First-principles data

Q: What does DFT-PBEsol give for CsLiTeBrCl$_{5}$ [P1, no. 1]?
A: The electron effective mass is 1.77 electron masses.

Q: What does BEEF-vdW give for MgPdGa [P-6m2]?
A: The density of states within about 0.2 eV of the Fermi level is 0.295 states/eV per atom, the mean Fermi velocity is 8.778 10⁵ m/s, the Drude plasma energy (mean over directions) is 6.219 eV, the Drude plasma energy (in the basal plane) is 6.873 eV, the Drude plasma energy (along c) is 4.642 eV and the resistivity times mean free path, ρλ (mean over directions) is 12.48 10⁻¹⁶ Ω m².

Q: What does DFT (r2SCAN) give for ScIn4N5 [I4/m]?
A: The lowest optical phonon at the zone centre (negative if imaginary) is 141.5 cm⁻¹.

Task: estimate the rSCAN result for hexagonal-diamond Ge [P6$_{3}$/mmc, no. 194] (ε_[1$\bar{1}$00] = -1%, uniaxial).
Answer: energy relative to the unstrained cell 0.941 meV/atom and uniaxial stress, positive in tension -1.379 GPa

Q: What does DFT-PBEsol give for CdZnGe$_{2}$Bi$_{4}$ [I$\bar{4}$, no. 82] (-1.5% (001) biaxial strain)?
A: The lowest optical phonon at the zone centre (negative if imaginary) is 16.62 cm⁻¹.

Q: What does revTPSS give for Mg$_{2}$PbSe$_{2}$S [C2/m, no. 12]?
A: The volume is 22 Å³ per atom.

Task: estimate the DFT (r2SCAN) result for BSi$_{2}$Bi [I$\bar{4}$2d, no. 122].
Answer: elastic constant C33 138.8 GPa, elastic constant C44 77.36 GPa, Poisson's ratio (Hill average) 0.221, longitudinal speed of sound in a polycrystal 5.351 km/s, transverse speed of sound in a polycrystal 3.202 km/s and elastic Debye temperature 392.3 K

Q: What does HISS give for ZrTaAu$_{8}$ [Cmmm, no. 65]?
A: The density of states within about 0.2 eV of the Fermi level is 0.369 states/eV per atom.